Computed values

[r²SCAN] Zn3Fe5 (space group Cmmm): number of electrons in occupied 3d states per Fe atom = 6.8, mean energy of the filled iron 3d states measured from the Fermi level = -2.62 eV, number of electrons in occupied 3d states per Zn atom = 9.9, mean energy of the filled zinc 3d states measured from the Fermi level = -7.60 eV
[r²SCAN] NiSrAs (space group P6_3/mmc): mean atomic volume = 21.5 A^3/atom